Simulation summary

ordered Ba0.5Sr0.5PbI4 (space group P2/m) / r2SCAN+rVV10 / mean Bader charge (Ba): 1.51 e / mean Bader charge (Sr): 1.55 e / mean Bader charge (Pb): 1.06 e / mean Bader charge (I): -0.65 e
C14H12CdO8S (space group P2/c) / r2SCAN+rVV10 / mean Bader charge (Cd): 1.40 e / mean Bader charge (H): 0.29 e / mean Bader charge (C): 0.20 e / mean Bader charge (O): -1.29 e / mean Bader charge (S): 2.66 e
RbTlHgBr4 (space group P21/m) / r2SCAN+rVV10 / mean Bader charge (Rb): 0.85 e / mean Bader charge (Tl): 0.72 e / mean Bader charge (Hg): 0.64 e / mean Bader charge (Br): -0.55 e
Ba2CuSb2 (space group C2/m) / r2SCAN+rVV10 / mean Bader charge (Ba): 1.27 e / mean Bader charge (Cu): -0.22 e / mean Bader charge (Sb): -1.16 e